First-principles data

We ran r2SCAN on AcHg2 in P6/mmm and found that its Ep,mid/Ep,max of the three principal plasma energies is 0.79, its fraction of incident solar radiation absorbed by a flat surface is 39 %, its luminous transmittance in daylight (10 nm film) is 33 %, its localized surface plasmon resonance quality factor −ε1/ε2 at 633 nm is 0.45, its optical reflectance for 633 nm light is 58 % and its variation of reflectance R with polarisation at 633 nm is 3 points. When the (105) face of Cu₆ZnFe₂Si₃S₁₂ in I4̄ is calculated with r2SCAN (remark: may be polar), the surface energy σ is 0.62 J/m^2. When the (102) face of BaZnBiAs in I4/mmm is calculated with r2SCAN+rVV10, the surface energy σ is 0.67 J/m^2. We ran Meep, on r2SCAN on La₂CuBi₄ in P4̄m2 and found that its dense L/S contrast of the mask is 94.3 % and its mask's best-focus shift between two pitches is 9.8 nm.